Simulation summary

Crystal	Symmetry	System	Theory	Remark	Mean electron mass [m_e]
cubic Ge2HfTiO6	#225	on the lattice of Sn2HfTiO6	r²SCAN	-	0.30
GeSiO4	P-421m	+2.4% biaxial strain in the (100) plane	PBEsol	-	0.31
monoclinic cadmium zinc telluride (Cd3ZnTe4)	#8	-1.5% biaxial strain in the (001) plane	r²SCAN	-	0.10
Al2InGa3As6	P31m	-	PBE+D3(BJ)	-	0.05
orthorhombic B4N3P	#38	-	GFN1-xTB (tight binding)	doubtful: the gap is so narrow that the bands may be inverted	0.79
Pb2ZrHfO6	Fm-3m	-	PBEsol	-	0.26
trigonal Sc2GeSb2Se7	#164	+1.5% biaxial strain in the (0001) plane, other dimensions held	LDA	-	0.24
monoclinic AlB5N3P3	#8	-2.4% biaxial strain in the (001) plane, other dimensions held	GFN1-xTB (tight binding)	doubtful	1.61
tetragonal cesium lithium tin nitride (CsLiSnN2)	#115	-	r2SCAN+rVV10	-	0.23
orthorhombic GaAl2B3N6	#38	-	LDA	-	0.61
rhombohedral cadmium titanium tin oxide (Cd2TiSnO6)	#146	-	PBEsol	-	0.32
monoclinic SnCdGe2N4	#8	-	PBE	doubtful: the gap is so narrow that the bands may be inverted	0.44
rhombohedral MgSiN2	#160	+3% biaxial strain in the (0001) plane	AM05	-	0.23
rhombohedral GaAl3PAs3	#160	+1% biaxial strain in the (0001) plane	PBE	-	0.09
monoclinic SnSiO4	#7	+3% uniaxial strain along [010]	PBE+D3(BJ)+SOC	-	0.59
orthorhombic Ga3P2N	#36	+2.4% uniaxial strain along [001], other dimensions held	vdW-DF-cx	-	0.11
monoclinic ZnGeN2	#14	+2% uniaxial strain along [100]	LDA	-	0.21
GeBi2Sb2I2	R-3m	-	r2SCAN+rVV10	doubtful: the gap is so narrow that the bands may be inverted	0.06
rhombohedral In4SiGe3O14	#166	-1% uniaxial strain along [1-100]	r²SCAN	-	0.22
monoclinic BaCdOSe	#6	-	r²SCAN	-	0.32
rhombohedral lanthanum iron gallium oxide (La2FeGaO6)	#148	-	PBE	doubtful	3.51
WMoTeSe3	P1	-	GLLB-SC	doubtful	0.61
Mg2CdWO6	Imm2	-	PBEsol	-	0.53
monoclinic scandium tantalum niobium oxide (Sc2TaNbO8)	#3	-	r²SCAN	-	2.03
hexagonal ScB5N6	#189	on the lattice of AlB5N6	LDA	-	0.71
orthorhombic calcium strontium zirconium oxide (CaSrZr2O6)	#25	-	r2SCAN+rVV10	-	0.68
tetragonal yttrium niobium oxide (YNbO4)	#115	-	LDA	doubtful	0.55
rhombohedral lutetium indium gallium oxide (Lu2InGaO6)	#146	-	PBEsol	-	0.29
orthorhombic tungsten molybdenum telluride (WMo3Te8)	#25	+1.6% biaxial strain in the (010) plane, other dimensions held	TASK	-	0.77
tetragonal strontium lead titanium oxide (SrPbTi2O6)	#123	+2% biaxial strain in the (001) plane	PBEsol	-	0.63
tetragonal magnesium zinc oxide (Mg4ZnO5)	#87	+2% biaxial strain in the (001) plane	revTPSS	-	0.30
KSrCO3F	P-6m2	+3% uniaxial strain along [0001]	LDA	-	0.58